Computed values

tetragonal La₂NiZnSb₄ in P-4m2 (-2.4% isotropic strain within the (110) plane) was studied in PW91, where its N(E) within ~0.2 eV of EF equals 0.321 states/eV per atom.
Within GW (G0W0 from PBE), monoclinic MgH₄ZnO₄ in P2/m is found to have a calculated band-gap energy of 5.60 eV.
Within PET-MAD-S 1.6 (machine-learned potential), tetragonal TaAs in I4₁md is found to have a cell volume per atom of 17.3 Å³/atom.
Within DFT (PBEsol), tetragonal SrCoCO₂ in P4/mmm is found to have a total magnetic moment per atom of 0.13 μB/atom.
Within DFT (PBE), monoclinic Cu₃BrI₂ in Cm (Imm2 ordering) is found to have a calculated band-gap energy of 0.87 eV.
Within rSCAN, trigonal Sn₄PbGe₃ in P3m1 (remark: doubtful: it includes the strain energy of another functional's geometry) is found to have a ΔEf of 0.11 eV/atom.
rhombohedral PbAl₂ZrO₆ in R32 was studied in DFT (PBE), where its hole effective mass (harmonic mean over directions) equals 1.259 m_e.
Within DFT (PBEsol), trigonal RuCo in P3m1 (uniaxial [0001] strain of +0.8%) is found to have a total magnetic moment per atom of 0.59 μB/atom.
Within DFT (PBE), δ-MoN in P6₃mc (+1% isotropic strain within the (0001) plane) (remark: doubtful: the average over energy may be far from the value at the Fermi level itself, and can even change the other way) is found to have a N(E) within ~0.4 eV of EF of 0.400 states/eV per atom.
Within DFT (PBEsol), trigonal Ta₂CoCuSn₂ in P3m1 is found to have a ΔEf of -0.01 eV/atom.
In2B3N3P2 in Cm was studied in DFT (PBE), where its ΔEf equals -0.04 eV/atom.
cubic AuAl₃ in Fm-3m was studied in DFT (PBE), where its cell volume per atom equals 17.3 Å³/atom.
hexagonal K₂CdZnSb₂ in P-6m2 was studied in r2SCAN meta-GGA, where its cell volume per atom equals 33.1 Å³/atom.
Within DFT (PBEsol), trigonal Al₃N₂P in P3m1 is found to have a ΔEf of -0.92 eV/atom.
Within SCAN, rhombohedral AuAlAsI in R3m is found to have a ΔEf of -0.34 eV/atom.
Within DFT-LDA, rhombohedral CoNi₃Si₈ in R-3m (uniaxial [100] strain of +2%) is found to have an average strain perpendicular to the loading direction of -0.627 %.
Within DFT (PBE), trigonal PtCu₅ in P-3m1 is found to have a N(E) within ~0.2 eV of EF of 0.330 states/eV per atom.
Within DFT-LDA, half-Heusler TaFeSb in F-43m (-1% biaxial strain in the (001) plane) is found to have a hole effective mass (harmonic mean over directions) of 0.924 m_e.
15R-ZnS (applied [1-100]–[0001] shear of +1.12%) was studied in BLYP, where its electron effective mass m* equals 0.16 m_e. Measurements on unstrained ZnS (phase not stated) find an electron mass of 0.27 m_e.
3C-SiC in F-43m (+1.2% uniaxial strain along [001]) was studied in WC, where its hole effective mass (harmonic mean over directions) equals 0.513 m_e, its strain-induced change in total energy equals 1.345 meV per atom and its uniaxial stress σ (positive in tension) equals 3.908 GPa. Experiment gives unstrained SiC (3C, F-43m) a hole mass of 0.45 m_e.
Within WC, hexagonal HfZr₅N₆ in P-6m2 is found to have a N(E) within ~0.4 eV of EF of 0.276 states/eV per atom.
Within MACE-MPA-0 (machine-learned potential), trigonal IrRhCo₈ in P3m1 (+1.5% isotropic strain within the (0001) plane) is found to have a cell volume per atom of 12.1 Å³/atom.
Within DFT (PBE), rhombohedral VMo₂Mn₆Ni₃ in R-3m is found to have a total magnetic moment per atom of 0.64 μB/atom.
gray antimony (Sb) (at a pressure of 1.5 GPa) was studied in PBE+D3(BJ) (remark: doubtful), where its N(E) within ~0.2 eV of EF equals 0.100 states/eV per atom.